First-principles data

Q: What does HSE06 with independent particles give for tetragonal Be4CsP3 (P4/mmm) (wavelength: 589)?
A: The electronic permittivity by independent particles on HSE06's bands is 7.35.

Task: estimate the HSE06 with independent particles result for monoclinic AlLiCs2AsP (C2/m) (wavelength: 450).
Answer: electronic permittivity by independent particles on HSE06's bands 6.30